Computed values

## a-Si:H with 10 at.% H (H$_{12}$Si$_{108}$ model), reaction Si-H + H2 → Si-H + H2 of one molecule with one Si-H bond, at one 1.49 Å bond picked for a low transition state, with the attacked Si bonded to 2 H and 2 Si, and the leaving H to 1 Si, with the molecule beside it, before it reacts
r²SCAN+rVV10 results
remark: a learned potential made the glass
net atomic charge on the attacked Si (Bader): 1.41 e
Bader charge of the leaving hydrogen: -0.65 e
Bader charge on the attacking H atom of the molecule: -0.02 e
Bader charge on the transferred H atom: 0.00 e

## amorphous Zn2SiO4, reaction Si-O + H2O → Si-OH + H-O of one molecule with one Si-O bond, at one 1.62 Å bond picked for a low transition state, with the attacked Si bonded to 4 O, and the leaving O to 1 Si and 2 Zn at angles of 95° and 142° to the bond, before the molecule comes
r²SCAN+rVV10 results
remark: a learned potential made the glass
net atomic charge on the attacked Si (Bader): 3.22 e
Bader charge of the leaving oxygen: -1.48 e